Calculated properties

We ran a mean-field microkinetic model on r2SCAN+rVV10//rev-vdW-DF2 (worse than guessing on published processes) on thermal ALD of Ir on Ir(111) using sequential pulses of CpIr(cod), O₂ and H₂ (doses: 10 Pa for 2 s then 100 Pa for 10 s then 100 Pa for 10 s, with 5 s purges, cod: 1,5-cyclooctadiene) (remark: this model missed its lab check; the model has no sink for the precursor's carbon, so any that stays limits growth; self-limited growth) and found that its net Ir growth per cycle at 300 °C is 0.15 atoms/nm² and its net Ir growth per cycle at 400 °C is 1.5 atoms/nm².